formula & case & functional & remark & result \\
\hline
amorphous HfO2 surface bearing 6.7 OH groups per nm² & reaction O-H* + ZrCp(NMe2)3 → O-Zr(C5H5)(NMe2)2* + HNMe2 (ZrCp(NMe2)3 = (cyclopentadienyl)tris(dimethylamido)zirconium) at a full inhibitor layer of (dimethylamino)trimethylsilane (bound by SiMe3(NMe2) + H* → SiC3H9* + C2H7N; 2.5 per nm²), at a gas pressure of 10 Pa, in a 1.19 nm² simulation cell & transition-state theory on r2SCAN+rVV10 & not checked against measurements; a surface atom is drawn up, over an unknown barrier; an unconfirmed saddle; one patch of a glass that a learned potential made; with estimated vibrations & Arrhenius activation energy Ea with the adsorbed state as initial state, T = 250 °C 2.05 eV; log10 of the prefactor of the reaction from the adsorbed state in s⁻¹ at 250 °C 9.7; log10 k_fwd (k_fwd in s⁻¹, adsorbed reactant) at 250 °C -10.0; log10 of the rate constant of the reverse reaction in s⁻¹ at 250 °C 4.7; log10 of the reaction probability per surface collision at 250 °C -22.6 \\
pristine Ru(0001) & reaction Ru(EtCp)2 → C14H17Ru* + H* (by C-H scission; Ru(EtCp)2 = bis(ethylcyclopentadienyl)ruthenium) at a full inhibitor layer of butyl(dimethylamino)dimethylsilane (bound by SiMe2(nBu)(NMe2) → SiC8H20N* + ½ H2; 1.9 per nm²), at a gas pressure of 10 Pa, in a 1.57 nm² simulation cell & transition-state theory on rev-vdW-DF2//r2SCAN+rVV10 & not checked against measurements; an unconfirmed saddle; the inhibitors move aside, over an unknown barrier; with estimated vibrations & Arrhenius activation energy Ea with the adsorbed state as initial state, T = 250 °C 0.84 eV; log10 k_fwd (k_fwd in s⁻¹, adsorbed reactant) at 250 °C 4.8; log10 of the rate constant of the reverse reaction in s⁻¹ at 250 °C 7.8; log10 of the reaction probability per surface collision at 250 °C -8.2 \\
bare TiN(100) & reaction MoO2Cl2 → MoO2Cl* + Cl* at a full inhibitor layer of butanoic acid (bound by nPrCOOH → C4H7O2* + ½ H2; 5.6 per nm²), 1.78 nm² cell, gas at 10 Pa & transition-state theory on r2SCAN+rVV10 & not checked against measurements; from a constrained structure, not a true saddle; its electronic state is in doubt; the adsorbed precursor is ionized, so this holds only at about one per cell; with estimated vibrations & Arrhenius activation energy Ea with the adsorbed state as initial state, T = 400 °C 3.13 eV; log10 of the prefactor of the reaction from the adsorbed state in s⁻¹ at 400 °C 10.5; log10 k_fwd (k_fwd in s⁻¹, adsorbed reactant) at 400 °C -12.9 \\
a-SiO2 (4.1 Si-CH3/nm²) & reaction Ru(PhEt)(Et-chd) → Ru(PhEt)* + Et-chd (Ru(PhEt)(Et-chd) = (1-ethyl-1,4-cyclohexadiene)(ethylbenzene)ruthenium), at a gas pressure of 10 Pa, in a 1.45 nm² simulation cell & transition-state theory on HSE06-D3(BJ)//r2SCAN+rVV10 & r2SCAN+rVV10 missed its lab check on sticking probabilities; a lower path may exist; an upper limit; from a constrained structure, not a true saddle; may include the release of crowding strain; one patch of a glass that a learned potential made; the slab may have a lower form; with estimated vibrations & Arrhenius activation energy Ea with the adsorbed state as initial state, T = 250 °C 2.80 eV; log10 k_fwd (k_fwd in s⁻¹, adsorbed reactant) at 250 °C -16.5; log10 of the reaction probability per surface collision at 250 °C -27.8 \\
pristine W(110) & reaction [C6H5N]H* + HfCl4 → [C6H5N]HfCl3* + HCl at a full inhibitor layer of aniline (bound by aniline → C6H6N* + ½ H2; 2.7 per nm²), less one molecule per cell,, at a gas pressure of 10 Pa, in a 1.48 nm² simulation cell & transition-state theory on optB88-vdW//r2SCAN+rVV10 & not checked against measurements; from a constrained structure, not a true saddle; with estimated vibrations & Arrhenius activation energy Ea with the adsorbed state as initial state, T = 250 °C 1.15 eV; log10 k_fwd (k_fwd in s⁻¹, adsorbed reactant) at 250 °C 2.1; log10 of the reaction probability per surface collision at 250 °C 0.0 \\
amorphous Al2O3 surface with 7.2 F atoms per nm² & reaction F* + HfCl4 → Cl* + HfFCl3 at a full inhibitor layer of (dimethylamino)trimethylsilane (bound by SiMe3(NMe2) → SiMe3(NMe2)*; 0.9 per nm²), at a gas pressure of 10 Pa, in a 1.11 nm² simulation cell & transition-state theory on HSE06-D3(BJ)//r2SCAN+rVV10 & not checked against measurements; from a constrained structure, not a true saddle; one patch of a glass that a learned potential made; the slab has a lower form; with estimated vibrations & Arrhenius activation energy Ea with the adsorbed state as initial state, T = 250 °C 0.68 eV; log10 k_fwd (k_fwd in s⁻¹, adsorbed reactant) at 250 °C 6.5; log10 of the rate constant of the reverse reaction in s⁻¹ at 250 °C 6.5; log10 of the reaction probability per surface collision at 250 °C 0.0 \\
amorphous Si2N2O functionalized with NH2 at 1.7/nm², OH at 3.4/nm² and NH at 3.4/nm² & reaction N-H* + Ru(EtCp)2 → N-Ru(EtCp)* + EtCpH (Ru(EtCp)2 = bis(ethylcyclopentadienyl)ruthenium) at a full inhibitor layer of (dimethylamino)trimethylsilane (bound by SiMe3(NMe2) + H* → SiC3H9* + C2H7N; 2.5 per nm²), at a gas pressure of 10 Pa, in a 1.18 nm² simulation cell & transition-state theory on optB88-vdW//r2SCAN+rVV10 & not checked against measurements; a higher saddle may lie on the way; from a constrained structure, not a true saddle; its edge-sharing tetrahedra may be unusually reactive; one patch of a glass that a learned potential made; the slab has a lower form; with estimated vibrations & Arrhenius activation energy Ea with the adsorbed state as initial state, T = 250 °C 3.38 eV; log10 k_fwd (k_fwd in s⁻¹, adsorbed reactant) at 250 °C -19.7; log10 of the rate constant of the reverse reaction in s⁻¹ at 250 °C 8.8; log10 of the reaction probability per surface collision at 250 °C -30.6 \\
pristine Cu(111) & reaction [C6H6O3P]* + HfCl4 → Cl* + [C6H6O3P]HfCl3* at a full inhibitor layer of phenylphosphonic acid (bound by PhPO3H2 → PC6H6O3* + ½ H2; 4.7 per nm²), at a gas pressure of 10 Pa, in a 1.48 nm² simulation cell & transition-state theory on optB88-vdW//r2SCAN+rVV10 & not checked against measurements; a higher saddle may lie on the way; from a constrained structure, not a true saddle; includes a rearrangement of the surface; with estimated vibrations & Arrhenius activation energy Ea with the adsorbed state as initial state, T = 250 °C 1.29 eV; log10 k_fwd (k_fwd in s⁻¹, adsorbed reactant) at 250 °C 0.3; log10 of the rate constant of the reverse reaction in s⁻¹ at 250 °C 8.6; log10 of the forward turnover frequency in s⁻¹ at 250 °C, neglecting the reverse reaction -8.2 \\
Si(100)-(2×1), with one NH2 and one H on each dimer, and every NH2 on the same side of the row & reaction [C4H9S]* + Hf(NMe2)4 → NMe2* + [C4H9S]Hf(NMe2)3 (Hf(NMe2)4 = tetrakis(dimethylamido)hafnium) at a full inhibitor layer of butanethiol (bound by BuSH + NH2* → C4H9S* + NH3; 3.4 per nm²), 1.18 nm² cell, gas at 10 Pa & transition-state theory on optB88-vdW//r2SCAN+rVV10 & not checked against measurements; with estimated vibrations & Arrhenius activation energy Ea with the adsorbed state as initial state, T = 250 °C 2.20 eV; log10 k_fwd (k_fwd in s⁻¹, adsorbed reactant) at 250 °C -11.3; log10 of the rate constant of the reverse reaction in s⁻¹ at 250 °C -11.6; log10 of the rate coefficient for desorption of the gaseous product in s⁻¹ at 250 °C 9.7; log10 of the reaction probability per surface collision at 250 °C -22.6 \\